compound; symmetry; functional; remark; net spin moment [μ_B/atom]
SbCNS3F6; #2; r2SCAN+rVV10; the magnetic order is undecided; 0.1